| Formula | Symmetry | Case | Method | Result |
|---|---|---|---|---|
| TiSiTe | P4/nmm | spin-orbit: if heavy | the Boltzmann equation for a metal (on r2SCAN's electron-phonon coupling, with PBEsol's spin-orbit correction) | phonon-limited resistivity at 300 K in r2SCAN, with any correction for spin-orbit coupling 21.51 μΩ cm; phonon-limited resistivity at 300 K along the best direction 14.74 μΩ cm; ratio of the highest to the lowest resistivity by direction 17.80; mean free path of electrons at 300 K in r2SCAN, with any correction for spin-orbit coupling 13.2 nm; Drude lifetime of the electrons at 300 K in r2SCAN, with any correction for spin-orbit coupling 26.2 fs; resistivity at 300 K of a square wire 8 nm wide in r2SCAN, with any correction for spin-orbit coupling 35.7 μΩ cm |
| TaMoN | P4/nmm | spin-orbit: if heavy | the Boltzmann equation for a metal (on r2SCAN's electron-phonon coupling, with PBEsol's spin-orbit correction) | phonon-limited resistivity at 300 K in r2SCAN, with any correction for spin-orbit coupling 12.76 μΩ cm; phonon-limited resistivity at 300 K along the best direction 9.06 μΩ cm; ratio of the highest to the lowest resistivity by direction 7.75; mean free path of electrons at 300 K in r2SCAN, with any correction for spin-orbit coupling 15.7 nm; Drude lifetime of the electrons at 300 K in r2SCAN, with any correction for spin-orbit coupling 13.2 fs; resistivity at 300 K of a square wire 8 nm wide in r2SCAN, with any correction for spin-orbit coupling 24.7 μΩ cm |
| Os$_{2}$O$_{3}$Br$_{4}$ | Pmmm | spin-orbit: if heavy | the Boltzmann equation for a metal (on r2SCAN's electron-phonon coupling, with PBEsol's spin-orbit correction) | phonon-limited resistivity at 300 K in r2SCAN, with any correction for spin-orbit coupling 25.16 μΩ cm; phonon-limited resistivity at 300 K along the best direction in r2SCAN, with any correction for spin-orbit coupling 10.34 μΩ cm; ratio of the highest to the lowest resistivity by direction in r2SCAN, with any correction for spin-orbit coupling 777.90; mean free path of electrons at 300 K in r2SCAN, with any correction for spin-orbit coupling 7.7 nm; Drude lifetime of the electrons at 300 K in r2SCAN, with any correction for spin-orbit coupling 14.6 fs; resistivity at 300 K of a square wire 8 nm wide in r2SCAN, with any correction for spin-orbit coupling 11.4 μΩ cm |
| Ca$_{2}$MgPd$_{3}$ | R$\bar{3}$m | spin-orbit: if heavy | phonons alone in r2SCAN, at 300 K | phonon-limited resistivity at 300 K in r2SCAN, with any correction for spin-orbit coupling 8.62 μΩ cm; mean free path of electrons at 300 K in r2SCAN, with any correction for spin-orbit coupling 20.7 nm |
| Pt4TeSe3 | R3m | spin-orbit: if heavy | the Boltzmann equation for a metal (on r2SCAN's electron-phonon coupling, with PBEsol's spin-orbit correction) | phonon-limited resistivity at 300 K in r2SCAN, with any correction for spin-orbit coupling 22.65 μΩ cm; phonon-limited resistivity at 300 K along the best direction 17.33 μΩ cm; ratio of the highest to the lowest resistivity by direction 3.39; mean free path of electrons at 300 K in r2SCAN, with any correction for spin-orbit coupling 6.0 nm; Drude lifetime of the electrons at 300 K in r2SCAN, with any correction for spin-orbit coupling 9.3 fs; resistivity at 300 K of a square wire 8 nm wide in r2SCAN, with any correction for spin-orbit coupling 28.3 μΩ cm |
| La$_{2}$BiTe$_{3}$ | P$\bar{4}$m2 | spin-orbit: if heavy | the Boltzmann equation for a metal (on r2SCAN's electron-phonon coupling, with PBEsol's spin-orbit correction) | phonon-limited resistivity at 300 K in r2SCAN, with any correction for spin-orbit coupling 34.82 μΩ cm; phonon-limited resistivity at 300 K along the best direction 23.47 μΩ cm; ratio of the highest to the lowest resistivity by direction 45.86; mean free path of electrons at 300 K in r2SCAN, with any correction for spin-orbit coupling 9.6 nm; Drude lifetime of the electrons at 300 K in r2SCAN, with any correction for spin-orbit coupling 8.4 fs; resistivity at 300 K of a square wire 8 nm wide in r2SCAN, with any correction for spin-orbit coupling 50.4 μΩ cm |
| Na$_{4}$Pd$_{2}$O | I4/mmm | spin-orbit: if heavy | phonons alone in r2SCAN, at 300 K | phonon-limited resistivity at 300 K in r2SCAN, with any correction for spin-orbit coupling 8.23 μΩ cm; mean free path of electrons at 300 K in r2SCAN, with any correction for spin-orbit coupling 27.7 nm |
| In$_{2}$AsTe | R$\bar{3}$m | spin-orbit: if heavy | the Boltzmann equation for a metal (on r2SCAN's electron-phonon coupling, with PBEsol's spin-orbit correction) | phonon-limited resistivity at 300 K in r2SCAN, with any correction for spin-orbit coupling 12.26 μΩ cm; phonon-limited resistivity at 300 K along the best direction in r2SCAN, with any correction for spin-orbit coupling 11.66 μΩ cm; ratio of the highest to the lowest resistivity by direction in r2SCAN, with any correction for spin-orbit coupling 1.17; mean free path of electrons at 300 K in r2SCAN, with any correction for spin-orbit coupling 16.0 nm; Drude lifetime of the electrons at 300 K in r2SCAN, with any correction for spin-orbit coupling 11.8 fs; resistivity at 300 K of a square wire 8 nm wide in r2SCAN, with any correction for spin-orbit coupling 35.2 μΩ cm |